Computed values

| compound | symmetry | case | theory | remark | result | expt. |
|---|---|---|---|---|---|---|
| ZnTe | - | (10-10) film, about 11 Å thick, with S for the outermost Te | HSE06@PBE | - | calculated direct band gap 2.278 eV | - |
| Si2N2O(010) surface | Cmc21 | 5.5 Å film | PBE0@PBE | - | calculated direct band gap 4.851 eV | - |
| rhombohedral Bi | R-3m | (11-20) surface, 11.5 Å film | WC | - | calculated band gap 0.00 eV | bulk Bi (R-3m): smallest direct gap = 0.01 eV (semimetal, gap at L point, approximate) |
| AgAl6 | R-3 | Au_Ag, 1 in 4 | PBEsol | - | DOS near EF (about ±0.4 eV) 0.379 states/eV per atom | - |
| β-HfNBr | - | sheet, 2 layers | PET-OMat-S+D3(BJ) (machine-learned potential) | - | cleaving energy 0.32 J/m^2 | - |
| cubic perovskite SrZrO3 | - | - | PBE0+D3(BJ) | - | calculated band gap 5.57 eV | - |
| ordered In0.5Al0.5Sb0.5As0.5 | P3m1 | neutral V_Al (next to 4 As), 36-atom cell | PBE0 | doubtful | M_tot per cell 1 μ_B | - |
| PbSn4Se5(110) surface | I4/mmm | 9.0 Å film | PBE | doubtful: it includes the strain energy of another functional's geometry | γ_surf 0.15 J/m^2 | - |